DFT results

baddeleyite-type HfO2, substitutional Sn impurity at the Hf site (Sn_{Hf}), charge -1, spin 1/2, about C1 symmetry, nucleus: Hf with 7 O at 2.06 to 2.23 Å, 4.0 Å from the atom with the most spin, mean of 2 alike by HSE06 (remark: this charge is never the stable one; the isotropic part lacks core polarization) → principal ¹⁷⁷Hf hyperfine value (smallest in size) 6.01 MHz, principal ¹⁷⁷Hf hyperfine value (middle in size) 6.46 MHz, principal ¹⁷⁷Hf hyperfine value (largest in size) 8.48 MHz
otherwise clean Ge(001)-2×1 with its in-plane lattice constant strained by −1.5%, reaction BH2* → BH* + H* (decomposition of an adsorbed fragment; the group's H moves to a surface Ge atom that is three or more bonds from its site, and its B atom bonds to a surface Ge atom that is two bonds from its site) at the two atoms of one dimer (Ge-BH2 and Ge-H), 2.48 nm² cell by r²SCAN+rVV10 (remark: a state with two lone dangling bonds may have a lower, spin-polarized form; the surface rearranged as it relaxed) → zero-point correction to the reaction energy -0.03 eV
an isolated pair of neutral Ar and Sc atoms, lowest electronic state found, the interaction energy over the bare nuclei's repulsion by scalar-relativistic r²SCAN (remark: not checked against measurements) → screening function (1.1 Å apart) 0.0124, screening function (1.2 Å apart) 0.00949, screening function (1.3 Å apart) 0.00722, screening function (1.4 Å apart) 0.00546, screening function (1.5 Å apart) 0.00408, screening function (1.6 Å apart) 0.00301
Cp adsorbates on Al3Ti(110) with Al termination, 1.4 nm² cell by RPBE//rev-vdW-DF2 (remark: not checked against measurements; the surface itself rearranges; a forced packing, past saturation) → mean formation energy per adsorbate (6.4 per nm², against CH4(g) and H2(g)) 8.40 eV